| Formula | Theory | Remark | Formation energy (against CH4(g), NH3(g) and H2(g)) [eV] |
|---|---|---|---|
| CHNH on Al-terminated Al₃Ti(110) | r2SCAN+rVV10//rev-vdW-DF2 | the same calculation in rev-vdW-DF2 missed its lab check | 1.50 |